CH3CH(CH3)NC(CH3)NC(CH2)CH3* dissociation into CH3CH(CH3)NC(CH3)N* and CH3CCH2* on the Al-terminated θ-CuAl2(001) surface / rev-vdW-DF2 (remark: not checked against measurements) / energy change of the surface reaction, each species adsorbed on its own -1.05 eV
the reaction Ir(cyclo[CCH2CH2CHCHCH2CH2CH])(EtCp)* → Ir(EtCp)* + cyclo[CCH2CH2CHCHCH2CH2CH]* on Si-terminated IrSi(011) (axes b < a < c) / optB88-vdW//rev-vdW-DF2 (remark: this method puts whole depositions too far uphill) / energy change of the surface reaction, each species adsorbed on its own -0.69 eV